Computed values

Within r2SCAN, hexagonal close-packed La (nonmagnetic calculation) is found to have a formation energy from the elements of 0.03 eV atom⁻¹. ZrCu2SeS2 [C2/m] was studied in r2SCAN, where its formation energy from the elements equals -0.99 eV atom⁻¹. Within r2SCAN, Cs2TeO4 [Pnma] is found to have a magnetic moment per atom of 0.00 μ_B/atom. Within r2SCAN, Cl_{i} in Sc2C3N6 [R-3c] is found to have a Cl–host binding energy for a single guest atom of -1.02 eV, a lattice volume expansion due to a single chlorine interstitial of 8.8 Å3 and a change in total cell magnetisation on addition of one chlorine atom of 1 μB. As measured, GeO2 (P3121) has a band gap of 6.6 eV (hexagonal, quartz type) and a density of 4.25 g/cm³ (hexagonal, 298 K). hexagonal GeO2 was studied in r2SCANh, where its theoretical E_g^dir equals 5.34 eV, its density equals 4.27 g cm⁻³ and its formation energy with respect to competing phases equals 57 meV per atom. Within r2SCAN, the (11-21) surface of Fe3InGe2 [P6/mmm] is found to have a surface formation energy of 1.45 J/m². Zn4CdTeSe4 [Imm2] was studied in r2SCAN, where its density equals 5.45 g cm⁻³, its formation energy with respect to competing phases equals 37 meV per atom and its cohesive energy of the solid equals 2.69 eV atom⁻¹. The (102) surface of CuZn2GaTe4 [I-42m] was studied in the study of adsorption in HSE06+D4 (starting from r2SCAN's structures) (remark: at this coverage), where its E_ads(H) from HSE06+D4 equals 0.67 eV. Within PBEsol, Nb5Ta3 [P4/mmm] is found to have a surface energy weighted by Wulff facet area fractions of 2.488 J/m², a flatness of the equilibrium crystal shape of 1, an elongation of the Wulff polyhedron of 1.01, a sphericity of the Wulff shape of 0.95 and an E_f of a 5 nm nanoparticle of 0.346 eV atom⁻¹. the Ga2Sr3As4 (10-1) surface [C2/c] was studied in r2SCAN, where its surface formation energy equals 0.46 J/m². Al4Tb [Imma] was studied in r2SCAN, where its mean atomic volume equals 18.8 Å³ per atom. Within r2SCAN, Zr9C4O2 [C2/m] is found to have a formation energy from the elements of -1.33 eV atom⁻¹. Within the study of a defect (r2SCAN+rVV10, against HSE06's band edges), interstitial H in BaErAgSe3 [Cmcm] is found to have a formation energy of H_i⁺ at the VBM of 0.89 eV and a defect formation energy E_f (E_F at midgap, most favorable chemical potentials) of 1.91 eV. Zn5Se4S [I-4m2] was studied in r2SCAN, where its density equals 5.08 g cm⁻³, its formation energy with respect to competing phases equals 6 meV per atom and its cohesive energy of the solid equals 2.91 eV atom⁻¹. Within r2SCAN+rVV10, Li2BaSi [Pmmn] is found to have an elongation of the Wulff polyhedron of 1.07, a flatness of the equilibrium crystal shape of 1.029, an area fraction of the dominant facet family in the Wulff shape of 31 %, a surface energy weighted by Wulff facet area fractions of 0.61 J/m², an E_f of a 5 nm nanoparticle of -0.224 eV atom⁻¹ and a sphericity of the Wulff shape of 0.93. Within r2SCAN, SrCaN [R3m] is found to have a shear modulus of 13 GPa and a Young's modulus E of 35 GPa.